formula & space group & system & theory & formation energy [eV atom⁻¹] \\
\hline
Cs2CaTe2 & Cmc21 & - & PBE & -1.24 \\
Lu-Rh-Zn compound LuRh5Zn4 & Cmmm & - & r²SCAN & -0.55 \\
Mg-Ni-Ga compound MgNiGa & Cmcm & - & r²SCAN & -0.35 \\
La2IrSi (lanthanum iridium silicide) & Pmn2_1 & - & PBE & -0.73 \\
Ca3Pb4Hg3S10 (calcium lead mercury sulfide) & Pm & - & r²SCAN & -1.03 \\
Gd2Sc2OsCl4 (gadolinium scandium osmium chloride) & Cc & - & r²SCAN & -1.69 \\
AlZr4RuI4 (aluminum zirconium ruthenium iodide) & P-3m1 & - & rev-vdW-DF2 & -0.61 \\
BaSrHf2N4 (barium strontium hafnium nitride) & P4mm & - & r2SCAN+rVV10 & -1.65 \\
BaClF & P6_3/mmc & - & r2SCAN0 & -3.65 \\
Pt2B (platinum boride) & P-3m1 & - & PBE & -0.16 \\
Li47N11Te7 & Cm & - & r²SCAN & -0.68 \\
LuRu2B2 (lutetium ruthenium boride) & I4/mmm & - & r²SCAN & -0.52 \\
RaMgI4 & I41/a & - & HSEsol & -1.55 \\
TlCuO (thallium copper oxide) & I4/mmm & spin polarisation off & HSE06 & -0.47 \\
Ta-Nb-Os compound TaNbOs & Amm2 & - & r²SCAN & -0.30 \\
Rb2Li2SnO4 (rubidium lithium tin oxide) & C2/m & - & HSE06 & -1.66 \\